near-interface O vacancy in SiO2/Si(110), d = 3.5 Å from interface 1 into a-SiO2, local coordination 2 × Si
functional: HSE06 hybrid DFT
remark: one site in one model; this method missed its lab check
isotropic 29Si hyperfine parameter at the most spin-polarized atom in charge state +1: -1163.4 MHz

N vacancy near the Si3N4/polar-Al0.25Ga0.75N interfaces, 2.3 Å into amorphous Si3N4 from interface 2 (N face, (000-1), of Al0.25Ga0.75N), site bonded to 3 Si
functional: HSE06 hybrid DFT
remark: one site in one model; the defect moves or rebonds away from this site; this method missed its lab check
isotropic 29Si hyperfine parameter at the most spin-polarized atom in charge state 0: -814.8 MHz

near-interface O vacancy in Si4O5N2/Si(001), d = 4.8 Å from interface 2 into a-Si4O5N2, local coordination 2 × Si
functional: HSE06 hybrid DFT
remark: one site in one model; this method missed its lab check
isotropic 29Si hyperfine parameter at the most spin-polarized atom in charge state +1: -1031.9 MHz

O-deficient site (V_O) with 2 H added, close to the a-SiO2/a-InGaZnO4 interface, within non-crystalline SiO2, 5.6 Å from interface no. 1
functional: HSE06 hybrid DFT
remark: one site in one model; the passivant doesn't stay bonded at the defect; this method missed its lab check
isotropic 29Si hyperfine parameter at the most spin-polarized atom in charge state +3: -1321.1 MHz

missing O atom near the SiO2-on-Si3N4 interface, d = 0.2 Å from interface 1 into a-Si3N4, local coordination 2 × Si
functional: HSE06 hybrid DFT
remark: one site in one model; the defect moves or rebonds away from this site; this method missed its lab check
isotropic 29Si hyperfine parameter at the most spin-polarized atom in charge state +1: -1052.4 MHz

Ge vacancy near the SiO2/Si0.75Ge0.25(001) interface (Si0.75Ge0.25 strained to Si), depth in Si0.75Ge0.25 = 7.7 Å relative to interface 1, first-shell neighbours 1×Ge, 3×Si
functional: HSE06 hybrid DFT
remark: one site in one model; this method missed its lab check
isotropic 29Si hyperfine parameter at the most spin-polarized atom in charge state +1: -323.5 MHz

O vacancy near the interface of SiO2 on 4H-SiC, polar (0001)/(000-1) faces, 0.9 Å into a-SiO2 from interface 1, SiO2/4H-SiC(0001) (Si face), 2 Si neighbors
functional: HSE06 hybrid DFT
remark: one site in one model; this method missed its lab check
isotropic 29Si hyperfine parameter at the most spin-polarized atom in charge state +1: -448.3 MHz

interstitial H near the interface of Hf0.5Zr0.5O2/SiO2 on Si(001), 6.5 Å into the Si from interface 1, the upper (001) face of Si against SiO2, bonded to 2 Si at charge +1, bonded to 1 Si at charge -1
functional: HSE06 hybrid DFT
remark: one site in one model; this method missed its lab check
isotropic 29Si hyperfine parameter at the most spin-polarized atom in charge state 0: -123.7 MHz

an O vacancy near the interface of monoclinic HfO2(001) on amorphous SiO2, 6.2 Å into the amorphous SiO2 from interface 2, at a site bonded to 2 Si
functional: HSE06 hybrid DFT
remark: one site in one model; this method missed its lab check
isotropic 29Si hyperfine parameter at the most spin-polarized atom in charge state +1: -1145.4 MHz

near-interface N vacancy in Si2N2O/Si(001), d = 4.6 Å from interface 2 into a-Si2N2O, local coordination 3 × Si
functional: HSE06 hybrid DFT
remark: one site in one model; this method missed its lab check
isotropic 29Si hyperfine parameter at the most spin-polarized atom in charge state 0: -892.3 MHz

interstitial H near the interfaces of ZrO2 on an interfacial SiO2 layer on Si(001), 1.0 Å into the Si from interface 1, the upper (001) face of Si against SiO2, bonded to 2 Si at charge +1, bonded to 1 Zr at charge -1
functional: HSE06 hybrid DFT
remark: one site in one model; this method missed its lab check
isotropic 29Si hyperfine parameter at the most spin-polarized atom in charge state 0: -99.3 MHz

V_Si near the interface of a pseudomorphic Si0.75Ge0.25 epilayer on Si(001), d = 4.8 Å from interface 1 into Si0.75Ge0.25, NN: 4 Si
functional: HSE06 hybrid DFT
remark: one site in one model; this method missed its lab check
isotropic 29Si hyperfine parameter at the most spin-polarized atom in charge state -1: -383.2 MHz

interstitial hydrogen near the HfO2/Si(001) heterointerface, 0.6 Å into the Si from interface 1, the upper (001) face of Si against HfO2, bonded to 1 O at charge +1, bonded to 1 Hf + 1 Si at charge -1
functional: HSE06 hybrid DFT
remark: one site in one model; this method missed its lab check
isotropic 29Si hyperfine parameter at the most spin-polarized atom in charge state 0: -193.4 MHz

a Si vacancy near the interface of Si3N4 on Si(001), 9.3 Å into the Si from interface 2, at a site bonded to 4 Si
functional: HSE06 hybrid DFT
remark: one site in one model; this method missed its lab check
isotropic 29Si hyperfine parameter at the most spin-polarized atom in charge state +1: -239.9 MHz

O vacancy near the SiO2/polar-GaN interfaces, 4.1 Å into amorphous SiO2 from interface 2 (N face, (000-1), of GaN), site bonded to 2 Si
functional: HSE06 hybrid DFT
remark: one site in one model; this method missed its lab check
isotropic 29Si hyperfine parameter at the most spin-polarized atom in charge state +1: -292.3 MHz

Si dangling bond (Si_2O≡Si•) near the interface of the HfO2/SiO2 stack with Si(001) (model 2), 0.6 Å below the upper SiO2/Si(001) interface (interface 1), in the Si
functional: HSE06 hybrid DFT
remark: one site in one model; this method missed its lab check
isotropic 29Si hyperfine parameter at the most spin-polarized atom in charge state 0: -429.7 MHz